crystal & system & functional & remark & E$_{c}$(K) − E$_{CBM}$ in the undoped host [eV] & doping-induced change in the K conduction-valley energy relative to the CBM [eV] & energy separation of the K valence valley below the VBM in the pristine host [eV] & shift on doping of the K hole-valley depth below the valence band maximum [eV] \\
\hline
Te-site-doped 2H-MoTe$_{2}$ (P63/mmc) with an atomic ratio Se/(Te + Se) of 2.08% (5.4×10²⁰ cm⁻³) & bulk layered material, ordered neutral dopants, lattice constants fixed at pristine r2SCAN+rVV10 values, SOC neglected & TASK on r2SCAN+rVV10 geometries & not checked against measurements & 0.027 & -0.018 & 0.038 & 0.015 \\